{"formula": "SnHfS2Se2", "sg": "C2, No. 5", "xc": "GGA-PBEsol", "average of the 4 shortest interatomic distances from the Hf site [Å]": 2.555}